Calculated properties

| compound | symmetry | theory | result |
|---|---|---|---|
| Pt3Ac2Si | P6/mmm | DFT-r2SCAN | density 12.22 g/cm³; cohesive energy 5.98 eV/atom; states at Fermi level 0.623 per eV per atom |
| Mg4BeH4(BH4)6 | P-4 | DFT-r2SCAN | energy of formation -0.21 eV per atom |